Calculated properties

## W₄MnCr₇Ge₂Si₂ (Fmm2, #42)
HSE06 results
remark: doubtful: it includes the strain energy of another functional's geometry
energy of mixing from W2Mn4GeSi and W2Cr4GeSi in the P4/mmm structure: -50.41 meV/atom